We ran DFT-r2SCAN on Al$_2$GeLi$_2$Si (P$\bar{4}$m2) (remark: doubtful: it includes the strain energy of another functional's geometry) and found that its ΔH$_{mix}$ relative to LiAlGe (F$\bar{4}$3m) and LiAlSi (F$\bar{4}$3m) is -0.001 meV per atom.